DFT results

Y5In2Si2 in Cmce by r2SCAN => mean interband ε2 from 800 to 2500 nm 28
NaC2N3 in P21/c by HSE06 => calculated band gap 4.79 eV
BaGa2Se4 in I422 by r2SCAN+rVV10 => energy above hull 8 meV/atom, cohesive energy 3.99 eV/atom, density 4.93 g/cm³ [expt.: BaGa2Se4 (SrAl2Se4 type, Cccm): density 4.78 g/cm³ (directly measured density)]
CaZn17Al in R3m by r2SCAN => interband ε2 (3 eV) 11, interband ε2 (5 eV) 2.9
BaNiPdGa in R3m by r2SCAN => unscreened plasma energy of free electrons 4.26 eV, least unscreened plasma energy over polarisations 1.94 eV, lowest plasmon 9.79 eV, plasmonic quality −ε1/ε2 at 633 nm 0.34, sunlight absorbed by an opaque piece 41 %, daylight through a 10 nm film 38 %
Pb2Mn3O8 in C2/m by r2SCAN+U+rVV10 => electrons per atom (filled shells, O 2p) 4.9, band centre from the valence band top (filled shells, O 2p) -3.37 eV
HfTi2Fe9 in R-3m by r2SCAN => elastic constant (C11) 292 GPa, elastic constant (C12) 97.5 GPa, elastic constant (C13) 83.9 GPa, elastic constant (C33) 309 GPa, elastic constant (C44) 83.1 GPa, elastic constant (C14) 11.3 GPa
Ba4Ga(CN2)N3 in P21/c by r2SCAN => electron mass (at 10° from c) 1.4 m_e, electron mass (along b) 1.5 m_e, electron mass (at 10° from the normal to the bc plane) 2.5 m_e
KCaVO4 in Cmcm by r2SCAN shifted to the HSE06 gap => refractive index at 589 nm (along a) 1.85, refractive index at 589 nm (along b) 1.91, refractive index at 589 nm (along c) 1.87
Ca3Ir4Ga7 in C2/m by r2SCAN => states at Fermi level with spin-orbit coupling 0.41 per eV per atom
CoU2O6 in P321 by r2SCAN+U => shear modulus 57.5 GPa, Young's modulus 153 GPa, Poisson ratio 0.33, density 8.65 g/cm³, hydrostatic bulk modulus 151 GPa, universal anisotropy index 0.63
Cs2NaVF6 in C2/m by r2SCAN+U => electron density of states mass 18 m_e, effective density of conduction states at 300 K 1.9e+21 per cm³, distance to the next conduction band of its spin 0.07 eV, distance to the conduction bottom of the other spin 1.25 eV, hole density of states mass 21 m_e, effective density of valence states at 300 K 2.4e+21 per cm³